Calculated properties

GaAl<sub>6</sub>Sb<sub>7</sub> (I-4m2), biaxially strained by +1% in the (001) plane, cell otherwise fixed by PET-OMat-S (machine-learned potential) → energy relative to the unstrained cell 2.035 meV/atom, mean in-plane stress, positive in tension 1.048 GPa
Ga<sub>4</sub>TeSe<sub>2</sub>S (P3m1), -1% strain applied along the [11-20] axis by PBE+D3(BJ) → energy relative to the unstrained cell 0.715 meV/atom, uniaxial stress, positive in tension -0.839 GPa
MnPtTe2 (Imm2), +3.6% biaxial strain in the (001) plane, other dimensions held by DFT (PBEsol) (remark: doubtful) → energy relative to the unstrained cell 28.27 meV/atom
NaAg<sub>4</sub>Sb<sub>2</sub> (R-3m), -1.5% strain applied along the [1-100] axis by PET-OMat-S (machine-learned potential) → energy relative to the unstrained cell 0.640 meV/atom, uniaxial stress, positive in tension -0.593 GPa